Simulation summary

* SrCaTi2O6 [I-42m, #121]: PET-OMAD-S+D3(BJ) (machine-learned potential) (remark: doubtful: the cell and its end members may not have kept one structure) energy of mixing from SrTiO3 and CaTiO3 in the I4/mcm structure 5.962 meV/atom